Compound, Space group, Theory, Modulus of elasticity in shear [GPa], E-modulus [GPa], Poisson's ratio σ, Mass density [g/cm³], Bulk modulus [GPa], Universal anisotropic index
NaNdO2, "I41/amd, no. 141", r2SCAN, 46.0, 118, 0.29, 5.36, 80.8, 0.97